DFT results

| crystal | symmetry | case | functional | remark | result |
|---|---|---|---|---|---|
| TiRhSi | - | (100)-oriented slab, about 12 Å thick, with Ta for the outermost Ti | DFT (PBEsol) | - | calculated band-gap energy 0.0 eV |
| Zn₁₃Fe₂S₆Se₉ | P1, No. 1 | far pair | optB86b-vdW | doubtful: it includes the strain energy of another functional's geometry | pair binding energy (negative = bound) -0.050 eV |
| RbK₃Ag₂Sb₂ | Pm, No. 6 | neutral missing K atom (V_K) (site 3 of 3), 32-atom cell | DFT (PBEsol) | doubtful: the moment doesn't fit the electron count, so bands are partly filled on this k-mesh | calculated widest DOS gap near the Fermi level EF 1.111 eV; calculated energy of the lowest unoccupied state relative to the highest occupied state 0.000 eV |
| CoPt₃Ni₂ | Cmmm, No. 65 | (0 1 0)-oriented surface, 5.7 Å film | WC | - | WF 5.3 eV |
| In₃Ga₃P₄Sb₂ | P1, No. 1 | neutral Sb on the Ga site (Sb_Ga) (next to 1 In, 1 P and 2 Sb), 36-atom cell | DFT (r2SCAN) | - | mean outward relaxation of the nearest neighbours around the defect 0.379 Å; maximum host-atom displacement 1.019 Å |
| indium monoantimonide | P3m1, No. 156 | substitutional Ir on the In site (Ir_In), 1 in 18 | DFT (PBEsol) | doubtful | substitution energy 1.5 eV |
| AgAuTa2S6 | C2/m | - | hybrid DFT (HSE06) | - | calculated band-gap energy 0.6 eV |
| Sc₂TiN₃ | I4/mmm, No. 139 | substitutional P on the N site (P_N) (next to 5 Sc and 1 Ti), 1 in 15 | DFT (LDA) | - | electronic DOS in a window of about ±0.4 eV centered on the Fermi energy 0.241 states/eV per atom |